Compound  Space group  Case  Functional  Remark  Result  experiment
VWSi₄  Cmmm, #65  (010) facet, 11.7 Å film  GGA-PBEsol  -  density of states within about 0.2 eV of the Fermi level 0.596 states/eV per atom  -
Ag₃CuI₄  P-43m, #215  -  GGA-PBE  -  bulk modulus 29 GPa  -
A15 Ti3Ir  Pm-3n  Fe substituting for Ir, 1 in 8  GGA-PBE  -  density of states within about 0.4 eV of the Fermi level 1.374 states/eV per atom  -
alpha-SnO  P4/nmm  sheet, 2 layers  LDA  -  electron affinity 3.7 eV  SnO (P4/nmm): electron affinity = 3.8 eV (printed film about 4 nm thick, UPS)
SnSiGe2  P3m1  neutral Li interstitial, 36-atom cell, from the pure elements  optB86b-vdW  doubtful: it includes the strain energy of another functional's geometry  formation energy -0.2 eV  -
ZrTaC₂  R-3m, #166  (11-20) facet, 6.4 Å film  GGA-PBE  -  density of states within about 0.2 eV of the Fermi level 0.440 states/eV per atom  -
thortveitite-type magnesium pyroarsenate  -  P_{O} defect (site 2 of 3), 7.14% P  HSE06@PBE  doubtful  computed widest gap near the Fermi level 1.243 eV  -
orthorhombic SiSe2  Ibam  neutral Si vacancy, under +1.5% of biaxial strain in the (100) plane, 36-atom cell  rev-vdW-DF2  -  computed widest gap near the Fermi level 1.048 eV; computed gap between filled and empty levels 1.048 eV  undoped SiSe2 (phase not stated): band gap = 2.4 eV
Ge2SSe  -  neutral Ge-on-S antisite in a sheet, 36-atom cell  LDA  -  work function 4.6 eV  -
rock-salt hafnium nitride  Fm-3m, #225  (001) facet, 11.3 Å film  LDA  -  density of states within about 0.2 eV of the Fermi level 0.321 states/eV per atom  -
CaCd₂P₂  P-3m1, #164  -  r²SCAN  -  lattice constant a 4.291 Å; lattice constant c 7.047 Å; density 4.829 g/cm³; mean distance to the nearest neighbour 2.696 Å; shortest distance between two atoms 2.620 Å  a = 4.277, c = 7.031 Å (CaAl2Si2 type, X-ray diffraction), density = 4.87 g/cm³ (CaAl2Si2 type, X-ray density, X-ray diffraction)
MoReS₂Te₂  Imm2, #44  -  MACE-MPA-0 (machine-learned potential)  -  volume 22 Å³/atom  -
palladium ditelluride (PdTe₂)  P-3m1, #164  (10-10) facet, 7.1 Å film  GGA-PBE  -  density of states within about 0.2 eV of the Fermi level 0.262 states/eV per atom  -
indium(I) chloride (InCl)  Cmcm, #63  (001) facet, 11.2 Å film  r²SCAN  -  ionization energy 5.2 eV  -
ZrSn₃Se₈  P-3m1, #164  -  optB88-vdW  doubtful  elastic constant C44 8.10 GPa; Poisson's ratio (Hill average) 0.295  -
Si4GeC3  P-43m  -  SCAN  doubtful  density of states within about 0.4 eV of the Fermi level 0.097 states/eV per atom  -
YRu₃AlSi  P-6m2, #187  Al_{Y}⁰ defect, 36-atom cell, from the pure elements  GGA-PBE  doubtful: it includes the strain energy of another functional's geometry  formation energy 2.9 eV  -
CsNC  Amm2  (010) surface, 8.6 Å film  r²SCAN  -  electron affinity 1.0 eV  -
InGaSSe  P63mc  -  LDA  -  elastic constant C13 12.82 GPa; elastic constant C33 40.34 GPa; elastic constant C44 9.55 GPa; Poisson's ratio (Hill average) 0.265  -
ordered Sr₂Mg₀.₅Zn₀.₅N₂  Cmmm, #65  -  r²SCAN  -  mean distance from Mg to its 2 nearest neighbours 1.943 Å  -
ordered Mg₀.₅Zn₀.₅O  Pmc2₁, #26  (010) facet, 11.2 Å film  GGA-PBEsol  -  mean distance to the nearest neighbour 1.931 Å; distance between the film's outermost nuclei 9.339 Å; shortest distance between two atoms 1.888 Å  -
dimolybdenum nitride (Mo₂N)  R-3m, #166  (11-20) facet, 7.2 Å film  GGA-PBEsol  -  density of states within about 0.2 eV of the Fermi level 0.864 states/eV per atom  -
wurtzite zinc oxide  P6₃mc, #186  N_{O} defect, 1 in 18  GGA-PBE  -  computed widest gap near the Fermi level 0.572 eV; computed gap between filled and empty levels 0.000 eV  undoped ZnO (wurtzite, P63mc): band gap = 3.37 eV
ordered Hf₀.₅Zr₀.₅SeTe  P2/m, #10  V_{Te}⁰ defect, 24-atom cell  GGA-PBEsol  -  mean outward shift of the defect site's first shell of neighbours 0.325 Å; largest shift of a host atom 0.350 Å  -